At the HSEsol level, Cu₂BeSiTe₄ [I4̄2m] shows an ion-clamped dielectric constant of 8.94, a min ω_opt(Γ) of 70 cm^-1 and an ω_max(Γ) with LO–TO splitting of 491 cm^-1.
At the r²SCAN level, the (20-25) surface of B6As [R-3m] shows a surface energy σ of 3.0 J/m^2.
As measured, CaS (Fm-3m) has a bulk modulus of 64 GPa. At the r2SCAN+rVV10 level, rock-salt CaS shows a K0 of 63 GPa.
At the r2SCAN+rVV10 level, Sn₄SbSe₇ [Cm] shows an average volume per atom of 27 A^3/atom.
According to r2SCAN+rVV10, α-HfSb₂ (nonmagnetic calculation) has a density ρ of 9.74 g/cm³, an E_coh of 4.59 eV/atom and a total DOS at the Fermi energy of 0.172 per eV per atom.
According to AMSET without the carriers' screening of phonons (r2SCAN's bands fitted to HSE06's, with spin-orbit coupling), BaAu₂SnS₄ [I222] has an AMSET-calculated electron mobility μe at 900 K of 8 cm²/(V s), a peak n-type thermoelectric power factor S²σ at 900 K from AMSET of 2.1 μW/(cm K²), a S (AMSET, ne = 10¹⁹ cm⁻³, T = 900 K) of -328 μV/K, a peak dimensionless figure of merit for electron carriers at 900 K with an assumed phonon thermal conductivity κph of 0.18, a second-best-axis μn at 900 K computed with AMSET of 7 cm²/(V s) and an intrinsic electron–polar-phonon scattering rate at 900 K of 408.5 per ps.
At the HSE06 level, Zr₃O₃N₂ [Cmcm] shows a ΔHf of -2.8 eV/atom.
In the lab, LiCdBO3 (P-1) shows a density of 4.5 g/cm³ (α, triclinic). According to r²SCAN, LiCdBO3 [P-1] has a density ρ of 4.50 g/cm³, a decomposition energy ΔEd (compound minus competing phases) of -18 meV atom⁻¹ and an E_coh of 5.04 eV/atom.
At the r²SCAN level, the (331) surface of MnPt₇ [Fm3̄m] shows a surface energy σ of 2.0 J/m^2.
At the r²SCAN level, the (110) surface of kesterite-type Cu₂ZnSiTe₄ shows a surface energy σ of 0.5 J/m^2.
According to HSE06, La₃Au₃Sb₄ [I4̄3d] has a ΔHf of -1.1 eV/atom.
At the r2SCAN+rVV10 level, Er₇Ni₂Te₂ [Imm2] (remark: 4f levels left out) shows a computed Eg of 0.0 eV.
According to AMSET without the carriers' screening of phonons (r2SCAN's bands fitted to HSE06's, with spin-orbit coupling), inverse spinel Zn2SnO4 [Imma] has a μp at 600 K from AMSET of 2 cm²/(V s), a maximum p-type power factor at 600 K from AMSET of 3.6 μW/(cm K²), an AMSET-predicted Seebeck coefficient α at nh = 10¹⁹ cm⁻³ and T = 600 K of 540 μV/K, a maximum p-type thermoelectric figure of merit at 600 K (assumed κL) of 0.20, a second-best-axis μp at 600 K computed with AMSET of 0.0 cm²/(V s) and a hole POP scattering rate at 600 K (undoped crystal) of 441.1 per ps.
At the Boltzmann equation in r2SCAN+rVV10 level, NaInTe₂ [I4/mcm] shows an average phonon broadening relative to mode frequency at room temperature from the BTE with the r2SCAN functional of 10.50 %.
At the r²SCAN level, ScAlO₃ [R3̄] shows an ion-clamped dielectric constant of 3.84, a min ω_opt(Γ) of 238 cm^-1, an ω_max(Γ) with LO–TO splitting of 803 cm^-1 and an average frequency ω_avg of the polar lattice vibrations of 352 cm^-1.
According to r²SCAN, LiBeAs [P4/nmm] has a modulus of rigidity of 38 GPa and a Young's modulus of 92 GPa.
At the r²SCAN level, Mo3Co2N [P4132] shows a modulus of rigidity of 97 GPa and a Young's modulus of 262 GPa.
According to perturbation theory (r2SCAN), Ga₂SiTe [I4̄2d] (temperature: 300, bands: hse06, carriers: electrons, doping: 19) has an ε∞ used in AMSET of 12.2.
At the r2SCAN+rVV10 level, AgMg2GaTe4 [I-42m] shows an aa component of the lattice thermal conductivity tensor at room temperature (BTE with r2SCAN force constants) of 2.59 W m⁻¹ K⁻¹, a κL along b at room temperature (r2SCAN, phonon BTE) of 2.59 W m⁻¹ K⁻¹, a lattice thermal conductivity along [001] at room temperature obtained by solving the BTE with r2SCAN force constants of 2.49 W m⁻¹ K⁻¹, a phonon mean free path at 50% cumulative lattice thermal conductivity at room temperature (BTE, r2SCAN) of 74.9 nm, a r2SCAN-BTE orientationally averaged lattice thermal conductivity at room temperature in the isotopically pure limit of 2.59 W m⁻¹ K⁻¹ and a Γ_4ph/Γ_total of heat-carrying phonons at room temperature (r2SCAN, BTE) of 23.6 %.
At the r2SCAN+rVV10 level, the (201) surface of downeyite (SeO₂) shows an IP of 7.8 eV.
At the perturbation theory (r2SCAN) level, chalcopyrite MgSnSb₂ shows an ε∞ used in AMSET of 11.9.
At the r²SCAN level, ErB2C2 [P4/mbm] shows a ρph(300 K) along the best-conducting direction (r2SCAN, SOC-corrected where applicable) of 17.24 μΩ-cm.
According to r2SCAN+rVV10, Ba₂Cu₃VS₆ [C2/c] has an average volume per atom of 21 A^3/atom.
According to r²SCAN, the (112) surface of NaErF4 [I41/amd] (remark: 4f levels left out) has an IP of 9.0 eV.
At the HSE06 level, La₂MgSnO₆ [P2₁/c] shows a ΔHf of -2.9 eV/atom.
At the r²SCAN level, Mg2TiIn4 [I4/mmm] shows a K0 of 62 GPa.
According to HSE06, KGaTe2 [I-42d] has a ΔHf of -0.8 eV/atom.
According to HSE06, Gd₂ReO₅ [P4/n] has a computed Eg of 2.0 eV.
At the HSE06 level, SrLa₂O₄ [Fd3̄m] shows a κph(300 K) along a from HSE06 Boltzmann transport calculations of 7.82 W m⁻¹ K⁻¹, a κph,b (300 K, HSE06 BTE) of 7.82 W m⁻¹ K⁻¹, a lattice thermal conductivity along the c axis at room temperature (BTE, HSE06) of 7.82 W m⁻¹ K⁻¹, a HSE06 BTE mean free path Λ50 at 50% thermal conductivity accumulation at room temperature of 95.8 nm, a κL,avg (300 K, isotopically pure, BTE, HSE06) of 7.83 W m⁻¹ K⁻¹ and a relative contribution of four-phonon processes to the scattering of heat-carrying modes at room temperature, from the Boltzmann transport equation with HSE06 of 4.8 %.
At the r²SCAN level, the (2-1-13) surface of Ni4Ga3Ge [R3] (no spin) shows a surface energy σ of 1.5 J/m^2.
According to r²SCAN, the (112) surface of AgZn2GaO4 [I-42m] has a surface energy σ of 1.1 J/m^2.
At the Slack's formula on r2SCAN+U's elastic constants level, ScV₃O₉ [C2/c] shows a Slack-model lattice thermal conductivity κL at room temperature of 2.51 W m⁻¹ K⁻¹.